Q: What does DFT (LDA) give for half-Heusler ScNiBi (-2.4% biaxial strain in the (001) plane)?
A: The calculated E_g (direct) is 1.142 eV.